At the PET-OMat-S (machine-learned potential) level, Ba2FO3Sc (space group No. 129) (under uniaxial strain of -0.8% in the [001] direction) shows an average volume per atom of 17 Å³/atom. At the HSE03 level, beta1-Ni3Si (under uniaxial strain of -1% in the [110] direction) shows an average volume per atom of 10 Å³/atom.